compound  symmetry  functional  d_NN(Co–O) [angstrom]
C₁₂H₁₄CoF₂N₂O₈  C2/m  r²SCAN+rVV10  2.09